Calculated properties

Compound  Case  Method  Remark  Stiffness matrix element C44 [GPa]  Stiffness matrix element C55 [GPa]  Stiffness matrix element C66 [GPa]
polar o-ZrO2 with 6.25% of the cations replaced by Ga and 1.56% of the O sites left vacant as compensation  ε_biax = 0%, (111) film, one Zr30Ga2O63 SQS, monodomain, axes: 1 long, 3 along P (P = 0 in fluorite)  r2SCAN+rVV10  not checked against measurements  71  61  98